Computed values

PBE predicts that Nb6PtPd (space group P4/mmm) (-1% biaxial strain in the (110) plane) has a lattice parameter along the a axis of 4.496 angstrom, a c-axis length of 6.784 angstrom, a crystal density of 10.40 g cm⁻³, a mean nearest-neighbour distance of 2.816 angstrom, a minimum first-shell coordination distance d_min of Nb of 2.816 angstrom and a maximum distance from Nb to its first-shell neighbors of 3.394 angstrom.
PBEsol predicts that Ag5Ge2 (space group R-3m) (-1% biaxial strain in the (10-10) plane) has a lattice parameter along the a axis of 4.503 angstrom, a c-axis length of 21.49 angstrom, a crystal density of 9.158 g cm⁻³, a mean nearest-neighbour distance of 2.645 angstrom, a minimum first-shell coordination distance d_min of Ag of 2.602 angstrom and a maximum distance from Ag to its first-shell neighbors of 3.531 angstrom.